r2SCAN+rVV10 with independent particles and HSE06's gap, where absorption reaches 1 per μm run on sulvanite-type NbCu3Te4, gap: HSE06, wavelength: 589, thickness: 500 (remark: by direct transitions alone, 0.57 eV above the indirect gap) finished: absorption onset (α = 1 μm⁻¹) = 2.09 eV
r2SCAN+rVV10 run on Sc3InN2 (space group P63/mmc) finished: G = 96 GPa, elastic modulus (E) = 231 GPa